First-principles data

When C7H10CuN2O6 (P-1, triclinic) is calculated with r²SCAN+rVV10 shifted to the HSE06 gap, the refractive index n (λ → ∞) is 1.89, the ion-clamped dielectric constant is 3.59, the index of refraction at 589 nm is 2.03, the zero-frequency electronic birefringence Δn(0) is 0.498, the Δn at 589 nm is 0.648 and the Abbe value is 7.2. When Na3Bi2ScTe6 (C2/m, monoclinic) is calculated with r²SCAN + SOC, the band gap Eg including spin-orbit coupling (r2SCAN) is 1.09 eV. When KBePuSe3 (P2_1/m, monoclinic) is calculated with r²SCAN+rVV10, the average QTAIM atomic volume of K is 21.3 Å3, the average QTAIM atomic volume of Be is 2.6 Å3, the average QTAIM atomic volume of Pu is 21.4 Å3 and the average QTAIM atomic volume of Se is 38.3 Å3. When CaNbRh (P4/nmm, tetragonal) is calculated with r²SCAN+rVV10, the ε″ (interband, 0.5 eV) is 52, the ε″ (interband, 0.75 eV) is 60, the ε″ (interband, 1 eV) is 29, the ε″ (interband, 1.25 eV) is 28, the ε″ (interband, 1.5 eV) is 26 and the ε″ (interband, 2 eV) is 28. When MgRhPdAl (F-43m, cubic) is calculated with r2SCAN, the N(EF) is 0.39 per eV per atom. We ran r2SCAN on Sc5Ga2Sb2 (Cmce, orthorhombic) and found that its magnitude of ms(Sc) with SOC is 0.12 μ_B and its total ms (with SOC) is 0.92 μB per formula unit. When AgCuAl2Te4 (I-4, tetragonal) is calculated with r²SCAN+rVV10, the valence-band hole effective mass within the ab plane is 0.69 m_e and the hole mass parallel to the c-axis is 0.54 m_e. We ran r²SCAN+rVV10 on CsLiPm2S4 (Cmcm) and found that its cell volume per atom is 26.1 Å³ per atom.